Simulation summary

| Formula | Space group | Case | Method | Remark | Result |
|---|---|---|---|---|---|
| monoclinic hafnium oxide | - | vanadium on the hafnium site, charge -1, spin 1, about C1 symmetry, nucleus: O with 3 Hf at 2.12 to 2.22 Å and 1 V at 2.15 Å, 2.15 Å from the atom with the most spin | r2SCAN on HSE06 geometries | - | quadrupole coupling eQVzz/h of ¹⁷O -1.09 MHz; net spin on the atom (in its Voronoi cell) 0.012 electrons |
| baddeleyite (zirconia) | - | defect pair of aluminum on the zirconium site and scandium on the zirconium site, charge -1, spin 1/2, about C1 symmetry, nucleus: O with 1 Al at 2.05 Å, 1 Zr at 2.31 Å and 1 Sc at 2.37 Å, with the most spin | r2SCAN on HSE06 geometries | this charge is never the stable one | quadrupole coupling eQVzz/h of ¹⁷O -13.9 MHz; net spin on the atom (in its Voronoi cell) 0.839 electrons |
| alpha-alumina | #167 | defect pair of zinc on the aluminum site and zinc on the aluminum site, charge 0, spin 1, about Ci symmetry, nucleus: O with 3 Al at 1.83 to 1.94 Å and 1 Zn at 1.91 Å, 3.01 Å from the atom with the most spin, mean of 2 alike | r2SCAN on HSE06 geometries | HSE06, which gave the structure, may spread the hole too far | quadrupole coupling eQVzz/h of ¹⁷O 2.50 MHz; net spin on the atom (in its Voronoi cell) 0.062 electrons |
| cubic magnesium oxide | #225 | defect pair of titanium on the magnesium site and an oxygen monovacancy, charge -1, spin 3/2, about C4v symmetry, nucleus: O with 5 Mg at 2.01 to 2.12 Å and 1 Ti at 2.24 Å, 2.24 Å from the atom with the most spin, mean of 4 alike | r2SCAN on HSE06 geometries | - | quadrupole coupling eQVzz/h of ¹⁷O 0.23 MHz; net spin on the atom (in its Voronoi cell) 0.069 electrons |
| anatase titanium dioxide | #141 | vanadium on the titanium site, charge +2, spin 1/2, about C1 symmetry, nucleus: O with 3 Ti at 1.91 to 2.00 Å, 2.72 Å from the atom with the most spin, mean of 2 alike | DD-PBE0 on HSE06 geometries | a lower, rearranged state exists; the sign means little, as η is near 1 | quadrupole coupling eQVzz/h of ¹⁷O -1.06 MHz |